{"compound": "Ta2Sn3S2Se8", "space_group": "P3m1", "method": "HSE06+D3(BJ)", "density of states within about 0.4 eV of the Fermi energy [states/eV per atom]": 0.236}
{"compound": "SrCaRu2Ge2", "space_group": "P4mm", "method": "N12", "density of states within about 0.4 eV of the Fermi energy [states/eV per atom]": 0.507}
{"compound": "RuCo3Si4", "space_group": "P4/mmm", "system": "neutral Co vacancy (site 1 of 2), 32-atom cell", "method": "PBEsol", "density of states within about 0.4 eV of the Fermi energy [states/eV per atom]": 0.636, "spin polarisation in the vicinity of the Fermi level [%]": -0.83, "M_tot per cell [μ_B]": 0.642, "maximum local spin moment [μ_B]": 0.126}
{"compound": "HfPtGa6", "space_group": "R-3m", "method": "r²SCAN+SOC", "density of states within about 0.4 eV of the Fermi energy [states/eV per atom]": 0.289}
{"compound": "LaYBiTe", "space_group": "R3m", "method": "PBEsol", "density of states within about 0.4 eV of the Fermi energy [states/eV per atom]": 0.469}
{"compound": "HfPt8", "space_group": "I4/mmm", "system": "neutral oxygen in an interstitial position, 27 atoms per supercell", "method": "PBEsol", "density of states within about 0.4 eV of the Fermi energy [states/eV per atom]": 0.884}
{"compound": "FePd2Ni7", "space_group": "P2/m", "system": "In substituting for Pd, 1 in 6", "method": "HSE06", "density of states within about 0.4 eV of the Fermi energy [states/eV per atom]": 0.303, "spin polarisation in the vicinity of the Fermi level [%]": -29.22, "maximum local spin moment [μ_B]": 3.447}
{"compound": "GaAl2C", "space_group": "P63/mmc", "method": "HSE06", "density of states within about 0.4 eV of the Fermi energy [states/eV per atom]": 0.156}